DFT results

HSE gives cubic NiBiSe(001) in P2₁3 (film thickness 12.3 Å) a theoretical bandgap energy of 0.0 eV.